First-principles data

At the DD-r²SCAN level, the Hf(Al) defect in α-aluminum oxide (spin state with total moment 0 μB for defect charge -1 and 1 μB for defect charge -2) shows a (-1/-2) level relative to the valence band maximum of 9.10 eV and a (-1/-2) level's depth below the conduction band minimum of 1.05 eV.